| Formula | Symmetry | Theory | Result |
|---|---|---|---|
| C12H8MnN2Se3Sn | P-1 | r2SCAN+rVV10 | elastic constant C11 25.0 GPa; elastic constant C12 11.5 GPa; elastic constant C13 6.1 GPa; elastic constant C22 16.4 GPa; elastic constant C23 7.8 GPa; elastic constant C33 22.4 GPa |
| ZnSc5Se4 | #87 | DFT-r2SCAN | elastic constant C11 165 GPa; elastic constant C12 43.4 GPa; elastic constant C13 28.3 GPa; elastic constant C33 198 GPa; elastic constant C44 38.7 GPa; elastic constant C66 48.9 GPa |
| Cs2ZnH4 | #62 | DFT-r2SCAN | elastic constant C44 10.2 GPa; elastic constant C55 10.2 GPa; elastic constant C66 9.6 GPa |
| Hf4AuSi4 | #12 | DFT-r2SCAN | elastic constant C46 12.8 GPa |
| Y2Ag3ScTe6 | #12 | r2SCAN+rVV10 | elastic constant C44 13.5 GPa; elastic constant C55 22.2 GPa; elastic constant C66 15.0 GPa; elastic constant C15 3.2 GPa; elastic constant C25 -1.1 GPa; elastic constant C35 2.3 GPa |
| SrAgAu | #187 | DFT-r2SCAN | elastic constant C11 97.9 GPa; elastic constant C12 68.2 GPa; elastic constant C13 30.8 GPa; elastic constant C33 50.2 GPa; elastic constant C44 20.7 GPa |
| MnCrTi(PO4)3 | #161 | r2SCAN+U | elastic constant C11 250 GPa; elastic constant C12 112 GPa; elastic constant C13 95.9 GPa; elastic constant C33 217 GPa; elastic constant C44 64.4 GPa; elastic constant C14 -3.6 GPa |
| AgCu2GeF8 | #2 | DFT-r2SCAN | elastic constant C45 1.8 GPa; elastic constant C46 -8.6 GPa; elastic constant C56 -2.4 GPa |
| Be2Si2As3P | C2 | DFT-r2SCAN | elastic constant C44 80.8 GPa; elastic constant C55 61.5 GPa; elastic constant C66 81.2 GPa; elastic constant C15 -14.9 GPa; elastic constant C25 0.8 GPa; elastic constant C35 15.1 GPa |
| Hf4CuSi3 | #25 | DFT-r2SCAN | elastic constant C44 82.4 GPa; elastic constant C55 93.3 GPa; elastic constant C66 153 GPa |
| MgAuZn | #194 | DFT-r2SCAN | elastic constant C11 177 GPa; elastic constant C12 98.4 GPa; elastic constant C13 48.6 GPa; elastic constant C33 110 GPa; elastic constant C44 27.2 GPa |
| cubic CsClO4 | F-43m | DFT-r2SCAN | elastic constant C11 29.5 GPa; elastic constant C12 5.6 GPa; elastic constant C44 5.0 GPa |
| ZnGa2TeS3 | #1 | DFT-r2SCAN | elastic constant C45 -2.5 GPa; elastic constant C46 1.2 GPa; elastic constant C56 2.7 GPa |
| Hf4Zr3N8 | #12 | DFT-r2SCAN | elastic constant C44 156 GPa; elastic constant C55 157 GPa; elastic constant C66 157 GPa; elastic constant C15 -1.6 GPa; elastic constant C25 0.2 GPa; elastic constant C35 -1.5 GPa |
| Cu4TeSe2S | #82 | DFT-r2SCAN | elastic constant C11 85.4 GPa; elastic constant C12 73.4 GPa; elastic constant C13 71.2 GPa; elastic constant C33 90.0 GPa; elastic constant C44 20.2 GPa; elastic constant C66 22.4 GPa |
| beta-distrontium silicate | #14 | DFT-r2SCAN | elastic constant C11 147 GPa; elastic constant C12 51.7 GPa; elastic constant C13 57.7 GPa; elastic constant C22 198 GPa; elastic constant C23 54.8 GPa; elastic constant C33 159 GPa |
| La3AlSe6 | Cmc21 | r2SCAN+rVV10 | elastic constant C44 18.2 GPa; elastic constant C55 17.6 GPa; elastic constant C66 19.6 GPa |
| cubic CdMn7O12 | - | r2SCAN+U | elastic constant C11 288 GPa; elastic constant C12 161 GPa; elastic constant C44 83.2 GPa |
| Cu3BSe4 | I-42m | DFT-r2SCAN | elastic constant C11 108 GPa; elastic constant C12 75.5 GPa; elastic constant C13 69.9 GPa; elastic constant C33 119 GPa; elastic constant C44 36.4 GPa; elastic constant C66 43.1 GPa |
| CaAgAu4 | #216 | DFT-r2SCAN | elastic constant C11 137 GPa; elastic constant C12 94.6 GPa; elastic constant C44 38.0 GPa |
| ScMg4Au5 | #123 | DFT-r2SCAN | elastic constant C11 121 GPa; elastic constant C12 79.1 GPa; elastic constant C13 81.0 GPa; elastic constant C33 124 GPa; elastic constant C44 54.9 GPa; elastic constant C66 55.6 GPa |
| W2Ni8Pt | #12 | DFT-r2SCAN | elastic constant C46 -3.8 GPa |
| HgC2NH2I2 | #2 | r2SCAN+rVV10 | elastic constant C45 1.2 GPa; elastic constant C46 -0.3 GPa; elastic constant C56 2.8 GPa |
| Zr2FeRu | #225 | DFT-r2SCAN | elastic constant C11 281 GPa; elastic constant C12 101 GPa; elastic constant C44 53.5 GPa |
| Fe2RuIr6 | #2 | DFT-r2SCAN | elastic constant C44 141 GPa; elastic constant C55 139 GPa; elastic constant C66 159 GPa; elastic constant C14 -3.6 GPa; elastic constant C15 -2.5 GPa; elastic constant C16 0.3 GPa |
| PrRhSi2 | Cmcm | DFT-r2SCAN | elastic constant C11 185 GPa; elastic constant C12 84.7 GPa; elastic constant C13 81.6 GPa; elastic constant C22 221 GPa; elastic constant C23 101 GPa; elastic constant C33 190 GPa |
| Cr3FeAs4 | P2/m | DFT-r2SCAN | elastic constant C46 1.9 GPa |
| Ta2AuC | #166 | DFT-r2SCAN | elastic constant C11 365 GPa; elastic constant C12 143 GPa; elastic constant C13 168 GPa; elastic constant C33 381 GPa; elastic constant C44 97.9 GPa; elastic constant C14 37.6 GPa |
| BaSrRu2O8 | #148 | DFT-r2SCAN | elastic constant C11 66.6 GPa; elastic constant C12 42.4 GPa; elastic constant C13 37.1 GPa; elastic constant C33 47.2 GPa; elastic constant C44 29.3 GPa; elastic constant C14 10.5 GPa |
| BaAg2SiSe3S | #1 | r2SCAN+rVV10 | elastic constant C11 69.1 GPa; elastic constant C12 35.6 GPa; elastic constant C13 33.1 GPa; elastic constant C22 62.0 GPa; elastic constant C23 35.0 GPa; elastic constant C33 88.4 GPa |
| ammineite (Cu(NH3)2Cl2) | - | r2SCAN+rVV10 | elastic constant C11 42.8 GPa; elastic constant C12 20.0 GPa; elastic constant C13 14.3 GPa; elastic constant C22 46.0 GPa; elastic constant C23 16.0 GPa; elastic constant C33 38.6 GPa |
| BaLa2Ti3O10 | Cmcm | DFT-r2SCAN | elastic constant C44 78.7 GPa; elastic constant C55 96.8 GPa; elastic constant C66 50.5 GPa |